We ran r2SCAN+rVV10 on the Sb2Te(0001) [P-3m1]/Sr3P4(010) [Fdd2] interface and found that its shortest interatomic distance across the interface is 2.73 Å and its interface dipole barrier is 1.46 eV.